Calculated properties

Q: What does LDA give for MnFe4Co3 (Pm, #6)?
A: The density of states within about 0.2 eV of the Fermi energy is 1.248 states/eV per atom, the spin polarisation near the Fermi level is -3.06 % and the maximum spin magnetic moment on a single atom is 2.418 Bohr magnetons.